First-principles data

PBEsol run on ZnBeSi2Sb2P2 (space group C2, monoclinic) finished: mean distance from P to its 4 nearest neighbours = 2.305 Å, mean distance from Sb to its 4 nearest neighbours = 2.509 Å
PET-OMAD-S (machine-learned potential) run on Mg5In (space group P4/mmm, tetragonal) finished: elastic constant C44 = 18.53 GPa, Poisson's ratio (Hill average) = 0.311, longitudinal speed of sound in a polycrystal = 4.668 km/s, transverse speed of sound in a polycrystal = 2.446 km/s, elastic Debye temperature = 288.3 K
HSE06 run on BiLiF4 (space group I41/amd, tetragonal) (remark: without LO-TO splitting) finished: top optical phonon = 456 cm-1
PET-OMAD-S (machine-learned potential) run on Al3Rh2Mo (space group P4/mmm, tetragonal) finished: elastic constant C44 = 118.7 GPa, Poisson's ratio (Hill average) = 0.304